AlWCN (space group P3m1) was studied in HSE, where its D(E) averaged from about 0.2 eV below to about 0.2 eV above E<sub>F</sub> equals 0.192 states/eV per atom and its average v<sub>F</sub> equals 5.055 10⁵ m/s.
TiZnAl<sub>2</sub> (space group I4/mmm) was studied in GGA-PBEsol, where its D(E) averaged from about 0.2 eV below to about 0.2 eV above E<sub>F</sub> equals 0.826 states/eV per atom, its average v<sub>F</sub> equals 3.745 10⁵ m/s, its Voigt–Reuss–Hill shear modulus equals 69.84 GPa, its Young's modulus (Voigt–Reuss–Hill average) equals 172.6 GPa, its elastic stiffness c11 equals 170.1 GPa and its elastic stiffness c12 equals 102.8 GPa.